First-principles data

Within HLE17, the (110) surface of NaRaIrH6 (F-43m) (8.4 Å film) (remark: doubtful: the cells may differ in a second way, such as a distortion that only some of them made, so their differences needn't come from the stated change) is found to have an electron affinity χ of 1.9 eV.